Computed values

crystal & symmetry & system & theory & remark & local spin population from Voronoi analysis [electrons] \\
\hline
3C-carborundum & - & carbon–silicon divacancy (VC–VSi), 3C polytype, charge -1, spin 1/2, about Cs symmetry, nucleus: Si with 4 C at 1.83 to 1.91 Å, 1.83 Å from the atom with the most spin, mean of 2 alike & DD-PBE0 on HSE06 geometries & - & 0.012 \\
elemental silicon & - & Sb–N defect pair (Sb_Si–Nᵢ), charge +1, spin 1/2, about Cs symmetry, nucleus: Si with 3 Si at 2.34 to 2.36 Å and 1 Sb at 2.66 Å, 5.89 Å from the atom with the most spin & DD-PBE0 on HSE06 geometries & sensitive to the k-mesh & 0.103 \\
beta-trisilicon tetranitride & - & Mn-for-Si substitution (MnSi), charge -1, spin 2, about Cs symmetry, nucleus: Si with 4 N at 1.69 to 1.74 Å, 3.04 Å from the atom with the most spin & PBEsol on HSE06 geometries & - & 0.017 \\
hafnium(IV) oxide & #29 & C-for-O substitution (CO), charge +1, spin 1/2, on the O site with 4 Hf at a mean 2.18 Å, about C1 symmetry, nucleus: Hf with 7 O at 2.04 to 2.25 Å, 4.52 Å from the atom with the most spin & PBEsol on HSE06 geometries & the electron may be partly the host's own & 0.006 \\